With GGA-PBEsol, we obtain for Sr2IrPtCN (space group F222) (remark: doubtful: the cell and its end members may not have kept one structure) an energy of mixing ΔE_mix (reference states: Sr2IrPtN2 and Sr2IrPtC2, both in space group Pmmm) of -46.39 meV/atom.